DFT results

Formula, Space group, System, Theory, Result
Sc3RuCoAl2Ga2, "Pm, monoclinic", -, MACE-MPA-0 (machine-learned potential), volume 16.6 Å³/atom
In2Ga6As5Sb3, P3m1, "Se substituting for Sb (next to 1 Ga and 3 In), 1 in 9", hybrid DFT (HSE06), calculated gap between filled and empty levels 0.000 eV
Mn3Se4Te2, "P3m1, trigonal", -, hybrid DFT (HSE06), largest spin moment on one atom 3.891 μB
W2Mo9, "C2/m, monoclinic", -, SevenNet-l3i5 (machine-learned potential), lowest optical phonon at the zone centre (negative if imaginary) 54.19 cm⁻¹